Computed values

strontium phosphide (SrP3) (C2/m, No. 12)
functional: DFT-r2SCAN
average volume per atom: 22.3 A^3/atom

SrHg2In2 (I4/mmm)
functional: isotropic Eliashberg theory in r²SCAN
superconducting transition temperature from isotropic Eliashberg theory: 1.0 K

Na5As2H (R3m)
functional: DFT-r2SCAN
ρ: 2.48 g/cm³
formation energy with respect to competing phases: 26 meV atom⁻¹
cohesive energy (E_coh): 2.15 eV/atom

lithium hafnium oxide (Li8HfO6) (R-3, No. 148)
functional: DFT-HSE06
theoretical minimum vertical gap between the valence and conduction bands: 7.42 eV

Ba2IrH5 (Pmn21)
functional: r²SCAN+rVV10
net magnetization: 0.00 μ_B/atom

sodium orthotitanate (Na4TiO4) (Cmcm, No. 63)
functional: r²SCAN+rVV10
theoretical energy gap: 3.86 eV

B1 Ga1 Hg1 Se4 (I-4, No. 82)
functional: r²SCAN+rVV10
net magnetization: 0.00 μ_B/atom

O12 P2 Sb2 Si1 Te1 (P2_1/m, No. 11)
functional: r²SCAN+rVV10
theoretical energy gap: 2.83 eV

lithium magnesium aluminum hydride (LiMgAlH6) (P321, No. 150)
functional: DFT-HSE06
theoretical energy gap: 4.54 eV

Li-Tl compound Li4Tl (I4/m, No. 87)
functional: DFT-r2SCAN
ΔEf: -0.22 eV/atom

LuInGa2O6 (P31m)
functional: r²SCAN, averaged at 300 K
⟨mh*⟩: 5.69 m_e

tantalum iridium antimonide (Ta4Ir5Sb5) (I-4, No. 82), no spin
functional: DFT-HSE06
theoretical energy gap: 1.57 eV

Y-Ru-Ga compound YRuGa (Pnma, No. 62)
functional: DFT-r2SCAN
RMS Fermi velocity vF,rms: 3.17 10⁵ m/s

barium indium iodide (Ba3In2I8) (C2, No. 5)
functional: r²SCAN+rVV10
dn_avg/dP: 60.44 10⁻³ per GPa
maximum stress-optic constant C: 42.38 per TPa
maximum acousto-optic figure of merit M2 for longitudinal waves: 127.5 10⁻¹⁵ s³/kg
highest value of the Brillouin figure n⁷p²/(ρv): 1464.9 10⁻⁹ m² s/kg

F5 O1 Rb2 V1 (I4mm, No. 107)
functional: an independent-particle absorption spectrum (r²SCAN, shifted to HSE06's gap)
independent-particle electronic dielectric constant: 2.50
Vd: 36.7
theoretical absorption onset relative to the band gap: 0.63 eV

F5 Hg3 Rh1 Se2 (Cm, No. 8)
functional: DFT-HSE06
theoretical energy gap: 2.66 eV

F4 O3 Ta2 (Cmcm, No. 63)
functional: DFT-HSE06
average volume per atom: 14.8 A^3/atom

neodymium titanium tantalum oxide (NdTiTaO6) (Pna2_1, No. 33)
functional: DFT-r2SCAN
static εr: 52.7
measured: NdTiTaO6 (phase not stated): static permittivity 43.1 (ceramic, microwave frequency)

tantalum ruthenium hydride (TaRuH3) (Pm-3m, No. 221)
functional: DFT-r2SCAN
average volume per atom: 8.1 A^3/atom

F2 Na2 O5 Ta2 (Cm, No. 8)
functional: DFT-r2SCAN
net magnetization: 0.00 μ_B/atom

mercury indium selenide (HgIn2Se2) (P-6m2, No. 187)
functional: an independent-particle absorption spectrum (r²SCAN+rVV10, shifted to HSE06's gap)
birefringence at 589 nm: 0.305
refractive index at 589 nm: 3.12
theoretical absorption onset relative to the band gap: 0.08 eV

Li3PH(BH4) (P1)
functional: r²SCAN+rVV10
ΔEf: -0.43 eV/atom

NaZrS2 (R-3m)
functional: r²SCAN+rVV10
ρ: 3.79 g/cm³
formation energy with respect to competing phases: 10 meV atom⁻¹
cohesive energy (E_coh): 5.08 eV/atom
D(EF): 0.36 per eV per atom

Sc-Mg-In compound Sc2MgIn (Fm-3m, No. 225)
functional: PBEsol, Reuss's bound at 300 K
bulk modulus in the Reuss approximation at 300 K calculated with the PBEsol functional: 62.3 GPa